Q: What does rev-vdW-DF2 give for the AlH₂(acetylacetonato) adsorbate on Al/Ru-terminated RuAl(110) (acac: acetylacetonate)?
A: The shortest Al-Ru distance (adsorbate Al, surface Ru) is 2.46 Å, the shortest adsorbate-surface Al-Al bond length is 2.93 Å, the shortest H-Ru distance (adsorbate H, surface Ru) is 1.67 Å, the maximum C–C bond distance in the adsorbate is 1.50 Å, the d_Al–O of the adsorbed species is 1.84 Å and the d_C–O of the adsorbed species is 1.29 Å.